Relaxed structures from a DFT study of SiH2(NHtBu)2 adsorbed on bare TiN(111), ending in Ti

They can include metastable forms and reference structures, such as a clean host or a free molecule. Learned potentials proposed many of the starting structures, and made any amorphous part.

A slab (C8H22N59O19SiTi76, net moment 12.8 μB), relaxed in r2SCAN+rVV10 with the first 76 atoms held:
185
Lattice="13.0203 0 0 -6.5102 11.2759 0 0 0 32" pbc="T T F"
O 1.713 0.198 5
O 6.853 0.791 5
O 11.992 1.385 5
O 4.112 1.978 5
O 9.251 2.572 5
O 1.371 3.165 5
O 6.51 3.759 5
O -1.371 4.352 5
O 3.769 4.946 5
O 8.909 5.539 5
O 1.028 6.133 5
O 6.168 6.726 5
O -1.713 7.319 5
O 3.426 7.913 5
O -4.454 8.506 5
O 0.685 9.1 5
O 5.825 9.693 5
O -2.056 10.287 5
O 3.084 10.88 5
Ti 3.426 0.396 5.95
Ti 8.566 0.989 5.95
Ti 0.685 1.583 5.95
Ti 5.825 2.176 5.95
Ti 10.964 2.769 5.95
Ti 3.084 3.363 5.95
Ti 8.223 3.957 5.95
Ti 0.343 4.55 5.95
Ti 5.482 5.143 5.95
Ti -2.398 5.737 5.95
Ti 2.741 6.33 5.95
Ti 7.881 6.924 5.95
Ti 0 7.517 5.95
Ti 5.14 8.111 5.95
Ti -2.741 8.704 5.95
Ti 2.398 9.298 5.95
Ti -5.482 9.891 5.95
Ti -0.343 10.485 5.95
Ti 4.797 11.078 5.95
N 0 0 7.17
N 5.14 0.594 7.17
N 10.279 1.187 7.17
N 2.398 1.78 7.17
N 7.538 2.374 7.17
N -0.343 2.967 7.17
N 4.797 3.561 7.17
N 9.937 4.154 7.17
N 2.056 4.748 7.17
N 7.195 5.341 7.17
N -0.685 5.935 7.17
N 4.454 6.528 7.17
N -3.426 7.122 7.17
N 1.713 7.715 7.17
N 6.853 8.309 7.17
N -1.028 8.902 7.17
N 4.112 9.495 7.17
N -3.769 10.089 7.17
N 1.371 10.682 7.17
Ti 1.713 0.198 8.389
Ti 6.853 0.791 8.389
Ti 11.992 1.385 8.389
Ti 4.112 1.978 8.389
Ti 9.251 2.572 8.389
Ti 1.371 3.165 8.389
Ti 6.51 3.759 8.389
Ti -1.371 4.352 8.389
Ti 3.769 4.946 8.389
Ti 8.909 5.539 8.389
Ti 1.028 6.133 8.389
Ti 6.168 6.726 8.389
Ti -1.713 7.319 8.389
Ti 3.426 7.913 8.389
Ti -4.454 8.506 8.389
Ti 0.685 9.1 8.389
Ti 5.825 9.693 8.389
Ti -2.056 10.287 8.389
Ti 3.084 10.88 8.389
N 3.427 0.396 9.627
N 8.566 0.989 9.627
N 0.686 1.584 9.627
N 5.824 2.175 9.628
N 10.966 2.773 9.626
N 3.082 3.365 9.628
N 8.222 3.955 9.625
N 0.343 4.552 9.627
N 5.482 5.144 9.625
N -2.399 5.74 9.625
N 2.738 6.331 9.629
N 7.882 6.925 9.628
N 0.001 7.522 9.626
N 5.142 8.111 9.626
N -2.738 8.704 9.63
N 2.397 9.298 9.627
N -5.481 9.891 9.627
N -0.343 10.484 9.63
N 4.797 11.08 9.625
Ti 0 0.003 10.865
Ti 5.14 0.594 10.869
Ti 10.281 1.191 10.865
Ti 2.398 1.782 10.865
Ti 7.537 2.374 10.866
Ti -0.335 2.966 10.868
Ti 4.793 3.562 10.866
Ti 9.927 4.157 10.862
Ti 2.05 4.746 10.873
Ti 7.195 5.342 10.863
Ti -0.681 5.95 10.853
Ti 4.455 6.531 10.86
Ti -3.425 7.122 10.87
Ti 1.708 7.717 10.874
Ti 6.856 8.31 10.867
Ti -1.027 8.9 10.88
Ti 4.115 9.497 10.86
Ti -3.77 10.09 10.865
Ti 1.367 10.685 10.866
N -1.368 4.352 12.049
N 1.711 0.201 12.08
N 6.854 0.79 12.084
N 11.99 1.39 12.085
N 4.109 1.981 12.084
N 9.256 2.572 12.08
N 1.374 3.162 12.089
N 6.51 3.758 12.082
N 3.77 4.944 12.078
N 8.892 5.537 12.08
N 1.022 6.144 12.099
N 6.171 6.727 12.082
N -1.71 7.324 12.106
N 3.429 7.91 12.073
N -4.455 8.505 12.081
N 0.685 9.103 12.096
N 5.826 9.695 12.083
N -2.058 10.287 12.085
N 3.085 10.885 12.072
Ti 3.422 0.395 13.209
Ti 8.574 0.989 13.201
Ti 0.684 1.581 13.208
Ti 5.826 2.174 13.212
Ti 10.965 2.776 13.216
Ti 3.083 3.359 13.205
Ti 8.225 3.945 13.207
Ti 0.313 4.574 13.223
Ti 5.483 5.146 13.208
Ti -2.379 5.717 13.194
Ti 2.764 6.332 13.195
Ti 7.881 6.917 13.204
Ti 5.139 8.11 13.209
Ti -2.759 8.723 13.213
Ti 2.424 9.299 13.188
Ti -5.478 9.894 13.208
Ti -0.344 10.496 13.226
Ti 4.793 11.077 13.207
Ti -0.002 7.531 13.276
H -2.408 6.269 14.937
H 0.653 4.956 15.001
Si -0.873 5.617 15.248
H -0.688 10.115 15.379
N -0.138 7.29 15.507
H 0.863 7.162 15.676
H -2.572 8.652 15.675
H 0.989 9.67 15.906
H -0.464 2.417 16.057
C -0.067 9.68 16.188
C -0.593 8.289 16.539
C -2.111 8.352 16.629
H 1.314 4.025 16.784
H -2.35 4.777 16.777
N -1.344 4.913 16.759
H 11.033 2.284 16.944
H -2.546 7.4 16.931
C -0.919 2.495 17.05
H -0.19 10.369 17.027
H -2.397 9.117 17.353
C -0.695 3.9 17.618
H -0.477 1.727 17.689
C 0.804 4.164 17.738
H 1.069 7.843 17.866
C -0.024 7.877 17.899
H 1.002 5.175 18.097
H -0.403 6.894 18.172
H 1.24 3.461 18.451
H -0.316 8.595 18.668
H 10.602 3.834 18.936
C -1.34 3.996 19.003
H -1.169 4.982 19.441
H -0.926 3.241 19.675

A slab (C8H22N59O19SiTi76, net moment 12.9 μB), relaxed in r2SCAN+rVV10 with the first 76 atoms held:
185
Lattice="13.0203 0 0 -6.5102 11.2759 0 0 0 32" pbc="T T F"
O 1.713 0.198 5
O 6.853 0.791 5
O 11.992 1.385 5
O 4.112 1.978 5
O 9.251 2.572 5
O 1.371 3.165 5
O 6.51 3.759 5
O -1.371 4.352 5
O 3.769 4.946 5
O 8.909 5.539 5
O 1.028 6.133 5
O 6.168 6.726 5
O -1.713 7.319 5
O 3.426 7.913 5
O -4.454 8.506 5
O 0.685 9.1 5
O 5.825 9.693 5
O -2.056 10.287 5
O 3.084 10.88 5
Ti 3.426 0.396 5.95
Ti 8.566 0.989 5.95
Ti 0.685 1.583 5.95
Ti 5.825 2.176 5.95
Ti 10.964 2.769 5.95
Ti 3.084 3.363 5.95
Ti 8.223 3.957 5.95
Ti 0.343 4.55 5.95
Ti 5.482 5.143 5.95
Ti -2.398 5.737 5.95
Ti 2.741 6.33 5.95
Ti 7.881 6.924 5.95
Ti 0 7.517 5.95
Ti 5.14 8.111 5.95
Ti -2.741 8.704 5.95
Ti 2.398 9.298 5.95
Ti -5.482 9.891 5.95
Ti -0.343 10.485 5.95
Ti 4.797 11.078 5.95
N 0 0 7.17
N 5.14 0.594 7.17
N 10.279 1.187 7.17
N 2.398 1.78 7.17
N 7.538 2.374 7.17
N -0.343 2.967 7.17
N 4.797 3.561 7.17
N 9.937 4.154 7.17
N 2.056 4.748 7.17
N 7.195 5.341 7.17
N -0.685 5.935 7.17
N 4.454 6.528 7.17
N -3.426 7.122 7.17
N 1.713 7.715 7.17
N 6.853 8.309 7.17
N -1.028 8.902 7.17
N 4.112 9.495 7.17
N -3.769 10.089 7.17
N 1.371 10.682 7.17
Ti 1.713 0.198 8.389
Ti 6.853 0.791 8.389
Ti 11.992 1.385 8.389
Ti 4.112 1.978 8.389
Ti 9.251 2.572 8.389
Ti 1.371 3.165 8.389
Ti 6.51 3.759 8.389
Ti -1.371 4.352 8.389
Ti 3.769 4.946 8.389
Ti 8.909 5.539 8.389
Ti 1.028 6.133 8.389
Ti 6.168 6.726 8.389
Ti -1.713 7.319 8.389
Ti 3.426 7.913 8.389
Ti -4.454 8.506 8.389
Ti 0.685 9.1 8.389
Ti 5.825 9.693 8.389
Ti -2.056 10.287 8.389
Ti 3.084 10.88 8.389
N 3.427 0.397 9.627
N 8.566 0.989 9.629
N 0.686 1.585 9.626
N 5.825 2.177 9.626
N 10.966 2.771 9.623
N 3.08 3.366 9.63
N 8.222 3.957 9.623
N 0.342 4.553 9.629
N 5.482 5.145 9.624
N -2.395 5.739 9.625
N 2.737 6.33 9.63
N 7.883 6.924 9.627
N 0.002 7.518 9.629
N 5.139 8.112 9.626
N -2.74 8.705 9.627
N 2.397 9.296 9.628
N -5.482 9.892 9.626
N -0.343 10.485 9.627
N 4.796 11.079 9.627
Ti -0.001 0.003 10.862
Ti 5.138 0.596 10.864
Ti 10.283 1.193 10.871
Ti 2.4 1.778 10.864
Ti 7.539 2.374 10.867
Ti -0.337 2.967 10.865
Ti 4.795 3.564 10.863
Ti 9.924 4.156 10.854
Ti 2.045 4.748 10.882
Ti 7.196 5.344 10.866
Ti -0.678 5.944 10.876
Ti 4.453 6.531 10.862
Ti -3.425 7.125 10.867
Ti 1.709 7.716 10.874
Ti 6.854 8.31 10.864
Ti -1.026 8.9 10.873
Ti 4.111 9.496 10.866
Ti -3.768 10.091 10.866
Ti 1.371 10.685 10.865
N -1.361 4.359 12.027
N 1.71 0.201 12.078
N 6.852 0.792 12.082
N 12 1.381 12.084
N 4.111 1.978 12.076
N 9.248 2.573 12.089
N 1.363 3.175 12.096
N 6.512 3.76 12.079
N 3.768 4.945 12.078
N 8.901 5.537 12.08
N 1.021 6.127 12.113
N 6.167 6.729 12.081
N -1.707 7.327 12.091
N 3.425 7.916 12.077
N -4.456 8.507 12.082
N 0.685 9.096 12.087
N 5.823 9.695 12.081
N -2.057 10.288 12.085
N 3.084 10.883 12.079
Ti 3.422 0.399 13.208
Ti 8.559 0.978 13.213
Ti 0.689 1.576 13.197
Ti 5.82 2.179 13.206
Ti 10.977 2.809 13.2
Ti 3.094 3.35 13.201
Ti 8.219 3.958 13.21
Ti 5.484 5.14 13.205
Ti -2.405 5.711 13.197
Ti 2.763 6.334 13.197
Ti 7.871 6.921 13.207
Ti -0.004 7.525 13.247
Ti 5.137 8.112 13.211
Ti -2.745 8.71 13.208
Ti 2.403 9.303 13.199
Ti -5.481 9.895 13.207
Ti -0.339 10.488 13.211
Ti 4.801 11.074 13.205
Ti 0.303 4.553 13.304
H 11.389 2.667 14.992
H -2.253 5.921 15.021
H 0.961 7.221 15.119
Si -1.885 4.314 15.258
N -0.087 4.582 15.575
H 2.472 5.381 15.593
H -0.785 7.204 15.704
H 0.316 3.685 15.851
H 9.064 1.792 16.004
C 0.26 7.023 15.973
C 0.505 5.611 16.502
C 2.007 5.364 16.592
H 7.827 2.856 16.693
N 10.168 4.22 16.685
H 9.458 4.944 16.708
H 0.549 7.771 16.712
H 11.407 1.76 16.922
C 8.7 2.243 16.934
H 2.223 4.38 17.017
H 2.493 6.123 17.206
H 8.384 1.436 17.601
C 9.807 3.095 17.565
C 11.026 2.214 17.838
C -0.088 5.503 17.91
H -1.162 5.682 17.904
H -1.196 2.789 18.308
H 0.088 4.506 18.318
H 10.748 1.404 18.515
H 0.396 6.226 18.569
H 8.437 4.328 18.709
C 9.305 3.686 18.883
H 10.086 4.285 19.356
H 9.005 2.895 19.573

A slab (C8H22N59O19SiTi76, net moment 13 μB), relaxed in r2SCAN+rVV10 with the first 76 atoms held:
185
Lattice="13.0203 0 0 -6.5102 11.2759 0 0 0 32" pbc="T T F"
O 1.713 0.198 5
O 6.853 0.791 5
O 11.992 1.385 5
O 4.112 1.978 5
O 9.251 2.572 5
O 1.371 3.165 5
O 6.51 3.759 5
O -1.371 4.352 5
O 3.769 4.946 5
O 8.909 5.539 5
O 1.028 6.133 5
O 6.168 6.726 5
O -1.713 7.319 5
O 3.426 7.913 5
O -4.454 8.506 5
O 0.685 9.1 5
O 5.825 9.693 5
O -2.056 10.287 5
O 3.084 10.88 5
Ti 3.426 0.396 5.95
Ti 8.566 0.989 5.95
Ti 0.685 1.583 5.95
Ti 5.825 2.176 5.95
Ti 10.964 2.769 5.95
Ti 3.084 3.363 5.95
Ti 8.223 3.957 5.95
Ti 0.343 4.55 5.95
Ti 5.482 5.143 5.95
Ti -2.398 5.737 5.95
Ti 2.741 6.33 5.95
Ti 7.881 6.924 5.95
Ti 0 7.517 5.95
Ti 5.14 8.111 5.95
Ti -2.741 8.704 5.95
Ti 2.398 9.298 5.95
Ti -5.482 9.891 5.95
Ti -0.343 10.485 5.95
Ti 4.797 11.078 5.95
N 0 0 7.17
N 5.14 0.594 7.17
N 10.279 1.187 7.17
N 2.398 1.78 7.17
N 7.538 2.374 7.17
N -0.343 2.967 7.17
N 4.797 3.561 7.17
N 9.937 4.154 7.17
N 2.056 4.748 7.17
N 7.195 5.341 7.17
N -0.685 5.935 7.17
N 4.454 6.528 7.17
N -3.426 7.122 7.17
N 1.713 7.715 7.17
N 6.853 8.309 7.17
N -1.028 8.902 7.17
N 4.112 9.495 7.17
N -3.769 10.089 7.17
N 1.371 10.682 7.17
Ti 1.713 0.198 8.389
Ti 6.853 0.791 8.389
Ti 11.992 1.385 8.389
Ti 4.112 1.978 8.389
Ti 9.251 2.572 8.389
Ti 1.371 3.165 8.389
Ti 6.51 3.759 8.389
Ti -1.371 4.352 8.389
Ti 3.769 4.946 8.389
Ti 8.909 5.539 8.389
Ti 1.028 6.133 8.389
Ti 6.168 6.726 8.389
Ti -1.713 7.319 8.389
Ti 3.426 7.913 8.389
Ti -4.454 8.506 8.389
Ti 0.685 9.1 8.389
Ti 5.825 9.693 8.389
Ti -2.056 10.287 8.389
Ti 3.084 10.88 8.389
N 3.427 0.395 9.624
N 8.565 0.99 9.626
N 0.683 1.585 9.624
N 5.824 2.178 9.629
N 10.962 2.773 9.626
N 3.082 3.365 9.624
N 8.224 3.959 9.628
N 0.341 4.551 9.626
N 5.483 5.143 9.628
N -2.396 5.736 9.631
N 2.74 6.331 9.626
N 7.881 6.923 9.628
N -0.001 7.515 9.629
N 5.14 8.111 9.626
N -2.741 8.704 9.626
N 2.398 9.3 9.626
N -5.482 9.893 9.628
N -0.343 10.487 9.627
N 4.797 11.079 9.626
Ti -0.003 0.004 10.868
Ti 5.137 0.597 10.869
Ti 10.279 1.19 10.864
Ti 2.406 1.773 10.859
Ti 7.535 2.378 10.866
Ti -0.352 2.971 10.864
Ti 4.788 3.565 10.875
Ti 9.936 4.159 10.873
Ti 2.054 4.756 10.867
Ti 7.196 5.343 10.868
Ti -0.683 5.929 10.881
Ti 4.454 6.529 10.863
Ti -3.426 7.122 10.868
Ti 1.715 7.721 10.861
Ti 6.854 8.311 10.865
Ti -1.029 8.905 10.863
Ti 4.111 9.498 10.866
Ti -3.769 10.092 10.867
Ti 1.37 10.683 10.865
N 1.36 3.174 12.025
N 1.717 0.195 12.085
N 6.852 0.793 12.082
N 11.982 1.387 12.082
N 4.109 1.979 12.094
N 9.252 2.575 12.08
N 6.507 3.761 12.082
N -1.366 4.351 12.103
N 3.765 4.953 12.087
N 8.91 5.54 12.087
N 1.023 6.125 12.093
N 6.167 6.725 12.083
N -1.712 7.318 12.083
N 3.427 7.913 12.077
N -4.455 8.507 12.082
N 0.687 9.104 12.074
N 5.825 9.694 12.082
N -2.059 10.292 12.083
N 3.084 10.88 12.084
Ti 3.426 0.394 13.214
Ti 8.565 0.992 13.21
Ti 0.705 1.604 13.197
Ti 5.837 2.175 13.211
Ti 10.957 2.756 13.207
Ti 3.038 3.354 13.22
Ti 8.222 3.954 13.207
Ti 5.482 5.148 13.208
Ti -2.406 5.745 13.224
Ti 2.744 6.339 13.193
Ti 7.88 6.924 13.213
Ti 0.009 7.536 13.193
Ti 5.138 8.11 13.207
Ti -2.737 8.706 13.205
Ti 2.398 9.292 13.208
Ti -5.477 9.881 13.207
Ti -0.34 10.478 13.206
Ti 4.795 11.077 13.208
Ti 0.348 4.518 13.293
H 0.318 1.737 14.981
H 2.96 3.725 15.034
Si 1.599 2.785 15.272
H -2.158 5.263 15.413
N 0.524 4.261 15.538
H 11.134 2.875 15.666
H 1.142 5.058 15.708
H -0.929 6.449 16.002
H 4.611 1.551 16.056
C -1.485 5.542 16.248
C -1.401 3.094 16.63
C -0.567 4.364 16.572
H 1.598 1.065 16.787
N 2.003 1.995 16.757
H 4.076 3.876 16.822
H 3.972 0.141 16.912
H -0.81 2.225 16.915
C 4.314 1.172 17.041
H -2.152 5.759 17.085
H 10.811 3.224 17.353
C 3.2 2.047 17.622
H 5.199 1.164 17.683
C 3.707 3.481 17.769
C 0.078 4.607 17.939
H 0.676 5.523 17.927
H 2.924 4.143 18.143
H 0.722 3.767 18.197
H 4.534 3.5 18.481
H -0.688 4.714 18.709
H 2.408 0.489 18.909
C 2.796 1.507 18.996
H 2.021 2.131 19.444
H 3.656 1.483 19.669

A slab (C8H22N59O19SiTi76, net moment 11.1 μB), relaxed in r2SCAN+rVV10 with the first 76 atoms held:
185
Lattice="13.0203 0 0 -6.5102 11.2759 0 0 0 32" pbc="T T F"
O 1.713 0.198 5
O 6.853 0.791 5
O 11.992 1.385 5
O 4.112 1.978 5
O 9.251 2.572 5
O 1.371 3.165 5
O 6.51 3.759 5
O -1.371 4.352 5
O 3.769 4.946 5
O 8.909 5.539 5
O 1.028 6.133 5
O 6.168 6.726 5
O -1.713 7.319 5
O 3.426 7.913 5
O -4.454 8.506 5
O 0.685 9.1 5
O 5.825 9.693 5
O -2.056 10.287 5
O 3.084 10.88 5
Ti 3.426 0.396 5.95
Ti 8.566 0.989 5.95
Ti 0.685 1.583 5.95
Ti 5.825 2.176 5.95
Ti 10.964 2.769 5.95
Ti 3.084 3.363 5.95
Ti 8.223 3.957 5.95
Ti 0.343 4.55 5.95
Ti 5.482 5.143 5.95
Ti -2.398 5.737 5.95
Ti 2.741 6.33 5.95
Ti 7.881 6.924 5.95
Ti 0 7.517 5.95
Ti 5.14 8.111 5.95
Ti -2.741 8.704 5.95
Ti 2.398 9.298 5.95
Ti -5.482 9.891 5.95
Ti -0.343 10.485 5.95
Ti 4.797 11.078 5.95
N 0 0 7.17
N 5.14 0.594 7.17
N 10.279 1.187 7.17
N 2.398 1.78 7.17
N 7.538 2.374 7.17
N -0.343 2.967 7.17
N 4.797 3.561 7.17
N 9.937 4.154 7.17
N 2.056 4.748 7.17
N 7.195 5.341 7.17
N -0.685 5.935 7.17
N 4.454 6.528 7.17
N -3.426 7.122 7.17
N 1.713 7.715 7.17
N 6.853 8.309 7.17
N -1.028 8.902 7.17
N 4.112 9.495 7.17
N -3.769 10.089 7.17
N 1.371 10.682 7.17
Ti 1.713 0.198 8.389
Ti 6.853 0.791 8.389
Ti 11.992 1.385 8.389
Ti 4.112 1.978 8.389
Ti 9.251 2.572 8.389
Ti 1.371 3.165 8.389
Ti 6.51 3.759 8.389
Ti -1.371 4.352 8.389
Ti 3.769 4.946 8.389
Ti 8.909 5.539 8.389
Ti 1.028 6.133 8.389
Ti 6.168 6.726 8.389
Ti -1.713 7.319 8.389
Ti 3.426 7.913 8.389
Ti -4.454 8.506 8.389
Ti 0.685 9.1 8.389
Ti 5.825 9.693 8.389
Ti -2.056 10.287 8.389
Ti 3.084 10.88 8.389
N 3.422 0.4 9.628
N 8.568 0.992 9.628
N 0.685 1.587 9.63
N 5.826 2.178 9.627
N 10.968 2.767 9.632
N 3.083 3.364 9.628
N 8.226 3.956 9.627
N 0.342 4.547 9.628
N 5.481 5.146 9.626
N -2.397 5.733 9.624
N 2.743 6.332 9.627
N 7.88 6.927 9.626
N 0.001 7.517 9.626
N 5.14 8.113 9.628
N -2.741 8.705 9.624
N 2.397 9.297 9.625
N -5.487 9.896 9.627
N -0.345 10.486 9.625
N 4.796 11.081 9.628
Ti -3.771 10.082 10.846
Ti -0.005 0.021 10.864
Ti 5.134 0.6 10.864
Ti 10.276 1.191 10.876
Ti 2.396 1.787 10.881
Ti 7.538 2.375 10.868
Ti -0.341 2.96 10.887
Ti 4.795 3.562 10.864
Ti 9.94 4.15 10.871
Ti 2.061 4.751 10.861
Ti 7.197 5.341 10.861
Ti -0.686 5.937 10.861
Ti 4.457 6.538 10.872
Ti -3.421 7.121 10.86
Ti 1.711 7.716 10.865
Ti 6.855 8.312 10.87
Ti -1.033 8.902 10.867
Ti 4.107 9.495 10.87
Ti 1.369 10.684 10.859
N 1.704 0.211 12.085
N 6.853 0.793 12.081
N 11.992 1.392 12.11
N 4.111 1.986 12.081
N 9.252 2.573 12.093
N 1.368 3.166 12.097
N 6.507 3.757 12.079
N -1.371 4.353 12.083
N 3.771 4.949 12.079
N 8.908 5.539 12.075
N 1.03 6.137 12.074
N 6.165 6.734 12.084
N -1.71 7.315 12.073
N 3.433 7.914 12.092
N -4.445 8.489 12.069
N 0.684 9.1 12.08
N 5.817 9.689 12.052
N -2.058 10.289 12.077
N 3.069 10.88 12.077
Ti 3.421 0.378 13.199
Ti 8.565 0.978 13.2
Ti 5.815 2.17 13.208
Ti 3.093 3.363 13.202
Ti 8.213 3.964 13.208
Ti 0.35 4.575 13.191
Ti 5.488 5.143 13.203
Ti -2.4 5.752 13.194
Ti 2.743 6.327 13.205
Ti 7.881 6.912 13.195
Ti -0.008 7.515 13.204
Ti -2.759 8.716 13.191
Ti 2.395 9.296 13.202
Ti -5.483 9.914 13.183
Ti -0.34 10.487 13.207
Ti 4.806 11.053 13.199
Ti 0.675 1.587 13.309
Ti 10.96 2.784 13.251
Ti 5.157 8.124 13.256
H -3.779 10.08 14.177
H 11.245 0.098 15.045
H -1.45 3.622 15.11
Si 6.321 11.063 15.207
H 5.871 7.816 15.335
N 0.38 1.474 15.595
H 10.769 2.033 15.592
H 0.859 4.102 15.706
H 1.364 1.444 15.863
C -1.639 2.88 15.928
H 4.43 8.732 15.959
C 5.297 8.126 16.235
H 8.046 7.974 16.383
C -0.301 2.445 16.517
H 10.789 3.441 16.653
C 0.604 3.66 16.679
H 4.947 7.201 16.696
N 6.555 10.211 16.684
H 1.55 3.387 17.155
C 6.241 8.865 17.179
H 0.12 4.43 17.282
C 7.531 8.059 17.344
H -5.915 10.713 17.369
H 7.323 7.054 17.719
H 11.787 0.976 17.833
C -0.549 1.823 17.895
H -4.813 8.555 18.045
H 0.391 1.48 18.337
H 4.6 9.559 18.42
C 5.542 9.019 18.536
H -0.977 2.568 18.567
H 5.334 8.043 18.979
H 6.176 9.578 19.23

A slab (C8H22N59O19SiTi76, net moment 11.1 μB), relaxed in r2SCAN+rVV10 with the first 76 atoms held:
185
Lattice="13.0203 0 0 -6.5102 11.2759 0 0 0 32" pbc="T T F"
O 1.713 0.198 5
O 6.853 0.791 5
O 11.992 1.385 5
O 4.112 1.978 5
O 9.251 2.572 5
O 1.371 3.165 5
O 6.51 3.759 5
O -1.371 4.352 5
O 3.769 4.946 5
O 8.909 5.539 5
O 1.028 6.133 5
O 6.168 6.726 5
O -1.713 7.319 5
O 3.426 7.913 5
O -4.454 8.506 5
O 0.685 9.1 5
O 5.825 9.693 5
O -2.056 10.287 5
O 3.084 10.88 5
Ti 3.426 0.396 5.95
Ti 8.566 0.989 5.95
Ti 0.685 1.583 5.95
Ti 5.825 2.176 5.95
Ti 10.964 2.769 5.95
Ti 3.084 3.363 5.95
Ti 8.223 3.957 5.95
Ti 0.343 4.55 5.95
Ti 5.482 5.143 5.95
Ti -2.398 5.737 5.95
Ti 2.741 6.33 5.95
Ti 7.881 6.924 5.95
Ti 0 7.517 5.95
Ti 5.14 8.111 5.95
Ti -2.741 8.704 5.95
Ti 2.398 9.298 5.95
Ti -5.482 9.891 5.95
Ti -0.343 10.485 5.95
Ti 4.797 11.078 5.95
N 0 0 7.17
N 5.14 0.594 7.17
N 10.279 1.187 7.17
N 2.398 1.78 7.17
N 7.538 2.374 7.17
N -0.343 2.967 7.17
N 4.797 3.561 7.17
N 9.937 4.154 7.17
N 2.056 4.748 7.17
N 7.195 5.341 7.17
N -0.685 5.935 7.17
N 4.454 6.528 7.17
N -3.426 7.122 7.17
N 1.713 7.715 7.17
N 6.853 8.309 7.17
N -1.028 8.902 7.17
N 4.112 9.495 7.17
N -3.769 10.089 7.17
N 1.371 10.682 7.17
Ti 1.713 0.198 8.389
Ti 6.853 0.791 8.389
Ti 11.992 1.385 8.389
Ti 4.112 1.978 8.389
Ti 9.251 2.572 8.389
Ti 1.371 3.165 8.389
Ti 6.51 3.759 8.389
Ti -1.371 4.352 8.389
Ti 3.769 4.946 8.389
Ti 8.909 5.539 8.389
Ti 1.028 6.133 8.389
Ti 6.168 6.726 8.389
Ti -1.713 7.319 8.389
Ti 3.426 7.913 8.389
Ti -4.454 8.506 8.389
Ti 0.685 9.1 8.389
Ti 5.825 9.693 8.389
Ti -2.056 10.287 8.389
Ti 3.084 10.88 8.389
N 3.425 0.398 9.627
N 8.563 0.991 9.627
N 0.682 1.59 9.626
N 5.825 2.178 9.625
N 10.963 2.772 9.63
N 3.08 3.366 9.63
N 8.227 3.958 9.63
N 0.342 4.555 9.631
N 5.484 5.145 9.627
N -2.395 5.735 9.632
N 2.74 6.332 9.627
N 7.884 6.922 9.626
N -0.001 7.512 9.629
N 5.14 8.112 9.626
N -2.739 8.701 9.622
N 2.398 9.299 9.626
N -5.482 9.891 9.622
N -0.342 10.485 9.624
N 4.796 11.082 9.624
Ti 0.006 0.005 10.847
Ti 5.137 0.595 10.863
Ti 10.274 1.189 10.87
Ti 2.398 1.776 10.864
Ti 7.538 2.376 10.866
Ti -0.348 2.986 10.87
Ti 4.793 3.565 10.864
Ti 9.937 4.154 10.881
Ti 2.05 4.757 10.877
Ti 7.196 5.343 10.868
Ti -0.684 5.927 10.889
Ti 4.455 6.529 10.862
Ti -3.423 7.119 10.87
Ti 1.714 7.718 10.864
Ti 6.857 8.311 10.864
Ti -1.026 8.903 10.859
Ti 4.11 9.5 10.861
Ti -3.771 10.085 10.861
Ti 1.37 10.685 10.868
N 1.727 0.185 12.068
N 6.854 0.793 12.085
N 11.989 1.389 12.065
N 4.109 1.981 12.078
N 9.24 2.572 12.087
N 1.367 3.18 12.076
N 6.51 3.761 12.08
N -1.37 4.357 12.118
N 3.765 4.94 12.084
N 8.908 5.541 12.093
N 1.026 6.136 12.101
N 6.167 6.725 12.082
N -1.714 7.321 12.08
N 3.427 7.915 12.075
N -4.447 8.499 12.069
N 0.69 9.104 12.077
N 5.824 9.696 12.074
N -2.058 10.29 12.075
N 3.074 10.881 12.078
Ti 3.43 0.398 13.203
Ti 8.571 0.982 13.21
Ti 0.657 1.579 13.187
Ti 5.82 2.183 13.208
Ti 10.968 2.754 13.226
Ti 3.077 3.347 13.207
Ti 8.217 3.95 13.205
Ti 5.475 5.137 13.21
Ti 2.757 6.33 13.201
Ti 7.875 6.941 13.201
Ti 0.006 7.544 13.194
Ti 5.138 8.11 13.204
Ti -2.745 8.716 13.189
Ti 2.411 9.3 13.203
Ti -5.487 9.905 13.188
Ti -0.346 10.48 13.209
Ti 4.813 11.077 13.196
Ti 0.347 4.539 13.297
Ti -2.408 5.758 13.25
H 6.512 11.251 14.151
H 11.006 3.002 15.111
H -1.853 6.66 15.065
Si -0.408 2.831 15.224
H -2.595 5.001 15.444
N 0.041 4.541 15.587
C -2.044 5.871 15.839
H 0.411 7.184 15.75
H 1.016 4.575 15.88
H 1.801 0.121 16.101
H 2.321 2.556 16.429
C -0.722 5.472 16.486
H 12.053 1.064 16.553
N -0.296 1.824 16.622
H -2.706 6.364 16.552
C 0.132 6.715 16.705
C 1.363 0.07 17.102
H -5.943 10.596 17.079
H 1.065 6.465 17.219
H -0.403 7.458 17.298
C 0.814 1.437 17.516
C 1.942 2.462 17.452
H -1.641 3.929 17.72
H 1.621 3.442 17.809
C -1.024 4.82 17.838
H -4.377 11.007 17.799
H 2.771 2.135 18.081
H -0.102 4.527 18.342
H -1.548 5.53 18.48
C 0.264 1.351 18.943
H 12.479 0.615 18.996
H -0.135 2.314 19.263
H 1.048 1.046 19.64
